(101)-oriented α-cristobalite SiO₂ with 4.9 single surface silanol groups per square nanometer, etch step (*NH)(*O)2SiF + HF(g) + NH3(g) → (*NH)(*O)SiF2 + *OH + NH3(g) (HF breaking the Si-O back bond, with NH3 as the proton's relay; NH in place of one of the site's O neighbours), cell area 1.63 nm² by rev-vdW-DF2//r2SCAN+rVV10 (remark: not checked against measurements; a better way to the gas may need less) → desorption energy E_des of the volatile product 0.57 eV
Si(110), with one H on each top Si atom, etch step (*Si)(*SiH)2SiH + HCl(g) → (*Si)(*SiH)2SiCl + H2(g) (HCl replacing H), 1.25 nm² cell by HSE06-D3(BJ)//r2SCAN+rVV10 with a CCSD(T) cluster correction (remark: not checked against measurements; includes a rearrangement after desorption) → desorption energy E_des of the volatile product -0.72 eV